First-principles data

OFR2 predicts that Rb<sub>3</sub>Ag<sub>3</sub>As<sub>2</sub> (R-3m) has an electron effective mass of 0.31 m₀. rVV10 predicts that ScOI (C2/m) has an electron effective mass of 1.59 m₀.